crystal & symmetry & system & theory & remark & result \\
\hline
AuCuSn2 & Pnnm & - & RPBE & - & near-Fermi-level density of states (DOS, window half-width ≈ 0.2 eV) 0.321 states/eV per atom \\
AgAu2 & Cmcm & (001) biaxial strain, ε = -1% & DFT (PBE) & - & near-Fermi-level density of states (DOS, window half-width ≈ 0.2 eV) 0.290 states/eV per atom; energy difference ΔE with respect to the unstrained lattice 1.356 meV atom⁻¹; average in-plane stress (σxx + σyy)/2 (tensile > 0) -1.199 GPa \\
Cu4BiAs & P4mm & - & DFT-LDA & - & near-Fermi-level density of states (DOS, window half-width ≈ 0.2 eV) 0.333 states/eV per atom \\
MoAg & Cmmm & - & DFT (PBE) & - & near-Fermi-level density of states (DOS, window half-width ≈ 0.2 eV) 0.734 states/eV per atom \\
TiPtSi2 & Pmn21 & (001) biaxial strain, ε = -0.75% & r2SCAN meta-GGA & - & near-Fermi-level density of states (DOS, window half-width ≈ 0.2 eV) 0.392 states/eV per atom \\
TaNb3N4 & C2/m & - & r2SCAN meta-GGA & - & near-Fermi-level density of states (DOS, window half-width ≈ 0.2 eV) 0.364 states/eV per atom \\
Sc6FeSb2 & P-62m & - & DFT (PBEsol) & - & near-Fermi-level density of states (DOS, window half-width ≈ 0.2 eV) 0.967 states/eV per atom \\
Sr2SbTaO6 & P4/mmm & at 8 GPa & WC & doubtful & near-Fermi-level density of states (DOS, window half-width ≈ 0.2 eV) 0.182 states/eV per atom \\
PbCdS2 & P4/mmm & - & DFT (PBE) & - & near-Fermi-level density of states (DOS, window half-width ≈ 0.2 eV) 0.127 states/eV per atom \\
ZrMo3N4 & P-3m1 & at a pressure of 9 GPa & r2SCAN meta-GGA & - & near-Fermi-level density of states (DOS, window half-width ≈ 0.2 eV) 0.356 states/eV per atom \\
CoNi3B2 & Fmm2 & - & WC & - & near-Fermi-level density of states (DOS, window half-width ≈ 0.2 eV) 0.721 states/eV per atom; spin polarisation of the electronic states near the Fermi level -14.91 %; highest spin moment of any atom 0.556 μ_B \\
vanadium metal & Im-3m & - & WC & - & near-Fermi-level density of states (DOS, window half-width ≈ 0.2 eV) 1.724 states/eV per atom; mean Fermi velocity ⟨vF⟩ 4.068 10⁵ m/s \\
BaAl2SnO6 & P4/mmm & - & DFT-LDA & - & near-Fermi-level density of states (DOS, window half-width ≈ 0.2 eV) 0.207 states/eV per atom \\
Co3NiGe4 & R3 & (0001) biaxial strain, ε = +1.6% & DFT (PBEsol) & doubtful: the k-mesh, or the interpolation on it, may be too coarse & near-Fermi-level density of states (DOS, window half-width ≈ 0.2 eV) 0.444 states/eV per atom \\
NbWMoS6 & Cm & (010) biaxial strain, ε = +3% & PBE+D3(BJ) & - & near-Fermi-level density of states (DOS, window half-width ≈ 0.2 eV) 0.337 states/eV per atom; energy difference ΔE with respect to the unstrained lattice 12.46 meV atom⁻¹; average in-plane stress (σxx + σyy)/2 (tensile > 0) 3.800 GPa \\
ZrWMo2N4 & P2/m & - & DFT (PBEsol) & - & near-Fermi-level density of states (DOS, window half-width ≈ 0.2 eV) 0.441 states/eV per atom \\
Ni4GeSi3 & R3 & - & DFT-LDA & - & near-Fermi-level density of states (DOS, window half-width ≈ 0.2 eV) 0.324 states/eV per atom \\
In2GaAlSe6 & R3 & - & PBE+D3 & doubtful & near-Fermi-level density of states (DOS, window half-width ≈ 0.2 eV) 0.017 states/eV per atom \\
HfZrTiN3 & Imm2 & -0.75% strain applied along the [100] axis & AM05 & - & near-Fermi-level density of states (DOS, window half-width ≈ 0.2 eV) 0.374 states/eV per atom \\
niobium(IV) telluride & R3m & - & DFT-LDA & - & near-Fermi-level density of states (DOS, window half-width ≈ 0.2 eV) 0.988 states/eV per atom; mean Fermi velocity ⟨vF⟩ 2.404 10⁵ m/s \\
WVP2Br2 & P-6m2 & - & rev-vdW-DF2 & doubtful & near-Fermi-level density of states (DOS, window half-width ≈ 0.2 eV) 0.888 states/eV per atom \\
W3MoCrN5 & P3m1 & - & DFT (PBEsol) & - & near-Fermi-level density of states (DOS, window half-width ≈ 0.2 eV) 0.632 states/eV per atom; spin polarisation of the electronic states near the Fermi level 13.32 % \\
FeCoNi2 & R-3m & (0001) biaxial strain, ε = -1% & AM05 & - & near-Fermi-level density of states (DOS, window half-width ≈ 0.2 eV) 1.054 states/eV per atom; mean Fermi velocity ⟨vF⟩ 3.064 10⁵ m/s; spin polarisation of the electronic states near the Fermi level -61.31 %; highest spin moment of any atom 2.302 μ_B; energy difference ΔE with respect to the unstrained lattice 3.329 meV atom⁻¹; average in-plane stress (σxx + σyy)/2 (tensile > 0) -5.072 GPa \\
Ni3Ga & Pm-3m & - & RPBE & - & near-Fermi-level density of states (DOS, window half-width ≈ 0.2 eV) 0.920 states/eV per atom; mean Fermi velocity ⟨vF⟩ 2.306 10⁵ m/s; spin polarisation of the electronic states near the Fermi level -52.79 %; highest spin moment of any atom 0.306 μ_B \\